DFT results

Calculations on Si replacing Hf adjacent to N replacing O in m-HfO$_{2}$ (charge +2, spin 1/2, on the O site with 3 Hf at a mean 2.08 Å, about C1 symmetry, nucleus: O with 1 Si at 1.71 Å and 2 Hf at 2.15 to 2.19 Å, 2.38 Å from the atom with the most spin) with DD-PBE0 on HSE06 geometries yield an isotropic hyperfine interaction with the oxygen-17 nucleus of -23.6 MHz, a ¹⁷O anisotropic hfi parameter (A∥ − a)/2 of -6.93 MHz, a C$_{Q}$(¹⁷O) of -3.80 MHz and a N↑ − N↓ in the atom's Voronoi cell of 0.040 electrons.

With HSE06, we obtain for Ge replacing Zr in monoclinic ZrO$_{2}$ (charge -1, spin 1/2, about C1 symmetry, nucleus: O with 1 Ge at 1.84 Å and 2 Zr at 2.10 to 2.17 Å, 1.84 Å from the atom with the most spin) (remark: this charge is never the stable one) an isotropic hyperfine interaction with the oxygen-17 nucleus of -63.2 MHz, a ¹⁷O anisotropic hfi parameter (A∥ − a)/2 of -13.0 MHz, a C$_{Q}$(¹⁷O) of -4.67 MHz, an EFG asymmetry (V$_{xx}$ − V$_{yy}$)/V$_{zz}$ of 0.32, a N↑ − N↓ in the atom's Voronoi cell of 0.079 electrons and a site-projected net spin of s character (PAW sphere) of 0.007 electrons.

With PBEsol on HSE06 geometries, we obtain for P replacing Si adjacent to B replacing Si in alpha-quartz SiO$_{2}$ in P3$_{2}$21, trigonal (charge -1, spin 1/2, about C1 symmetry, nucleus: O with 1 B at 1.49 Å and 1 P at 1.60 Å, 1.6 Å from the atom with the most spin) (remark: this charge is never the stable one) an isotropic hyperfine interaction with the oxygen-17 nucleus of -82.1 MHz, a ¹⁷O anisotropic hfi parameter (A∥ − a)/2 of -33.5 MHz, a C$_{Q}$(¹⁷O) of -6.32 MHz and a N↑ − N↓ in the atom's Voronoi cell of 0.189 electrons.

With DD-PBE0 on HSE06 geometries, we obtain for an O vacancy in monoclinic HfZrO$_{4}$ in Pc, monoclinic (polar orthorhombic phase, Hf and Zr in alternate (001) planes, charge +1, spin 1/2, on the O site with 1 Hf and 2 Zr at a mean 2.11 Å, about C1 symmetry, nucleus: O with 2 Hf at 2.05 to 2.14 Å and 1 Zr at 2.13 Å, 3.21 Å from the atom with the most spin) an isotropic hyperfine interaction with the oxygen-17 nucleus of -10.1 MHz, a ¹⁷O anisotropic hfi parameter (A∥ − a)/2 of -4.04 MHz, a C$_{Q}$(¹⁷O) of 1.26 MHz and a N↑ − N↓ in the atom's Voronoi cell of 0.048 electrons.

Calculations on Al replacing Si in hafnon (HfSiO$_{4}$) (charge 0, spin 1/2, about Cs symmetry, nucleus: O with 1 Si at 1.63 Å and 2 Hf at 2.11 to 2.30 Å, 2.79 Å from the atom with the most spin, mean of 2 alike) with r2SCAN on HSE06 geometries (remark: a lower, rearranged state exists; in a test radical the isotropic part was over 25% off the all-electron value) yield an isotropic hyperfine interaction with the oxygen-17 nucleus of -5.39 MHz and a ¹⁷O anisotropic hfi parameter (A∥ − a)/2 of -6.48 MHz.

Calculations on interstitial H adjacent to Ge replacing Al in alpha-Al$_{2}$O$_{3}$ in R$\bar{3}$c, rhombohedral (charge +1, spin 1/2, about C1 symmetry, nucleus: O with 3 Al at 1.87 to 1.94 Å and 1 Ge at 2.14 Å, 2.14 Å from the atom with the most spin) with PBEsol on HSE06 geometries (remark: this charge is never the stable one) yield an isotropic hyperfine interaction with the oxygen-17 nucleus of -69.6 MHz, a ¹⁷O anisotropic hfi parameter (A∥ − a)/2 of -13.3 MHz, a C$_{Q}$(¹⁷O) of 2.21 MHz and a N↑ − N↓ in the atom's Voronoi cell of 0.087 electrons.

Calculations on Tc replacing Ga in monoclinic InGaZnO$_{4}$ in P2/m, monoclinic (Ga and Zn ordered in rows, charge +3, spin 1/2, about Cs symmetry, nucleus: O with 1 Tc at 1.78 Å and 2 Zn at 2.12 Å, 1.78 Å from the atom with the most spin) with r2SCAN on HSE06 geometries (remark: in a test radical the isotropic part was over 25% off the all-electron value) yield an isotropic hyperfine interaction with the oxygen-17 nucleus of -16.8 MHz and a ¹⁷O anisotropic hfi parameter (A∥ − a)/2 of -23.6 MHz.

With HSE06, we obtain for Cu replacing Ti in rutile (TiO$_{2}$) (charge +2, spin 5/2, about C1 symmetry, nucleus: O with 3 Ti at 1.92 to 2.09 Å, 3.49 Å from the atom with the most spin, mean of 2 alike) (remark: a lower, rearranged state exists) an isotropic hyperfine interaction with the oxygen-17 nucleus of -2.74 MHz, a ¹⁷O anisotropic hfi parameter (A∥ − a)/2 of 1.19 MHz, a C$_{Q}$(¹⁷O) of -1.84 MHz, an EFG asymmetry (V$_{xx}$ − V$_{yy}$)/V$_{zz}$ of 0.86, a N↑ − N↓ in the atom's Voronoi cell of 0.063 electrons and a site-projected net spin of s character (PAW sphere) of 0.002 electrons.